Simulation summary

PBEsol+DMFT predicts that Al1 C8 Co2 Fe1 Mn4 (C2) has a largest lasting moment of a d shell in the paramagnet of 0.463 μB, a largest instantaneous moment of a d shell of 1.913 μB and a mass enhancement of the quasiparticles of 1.417.
PBEsol+DMFT gives the (110) face of ordered FeGa0.2Al0.8 (P4/mmm) (4.0 Å thick film) a largest lasting moment of a d shell in the paramagnet of 1.704 μB, a largest instantaneous moment of a d shell of 2.261 μB and a mass enhancement of the quasiparticles of 3.871.
PBEsol+DMFT gives the (100) face of Ge2 Mn1 Sc2 (P4/mbm) (6.5 Å thick film) (remark: not the ground state) a largest lasting moment of a d shell in the paramagnet of 3.681 μB and a largest instantaneous moment of a d shell of 3.789 μB.
PBEsol+DMFT gives the (110) face of Cr1 Mn2 Ni1 (P4/mmm) (6.1 Å thick film) a largest lasting moment of a d shell in the paramagnet of 3.276 μB and a largest instantaneous moment of a d shell of 3.503 μB.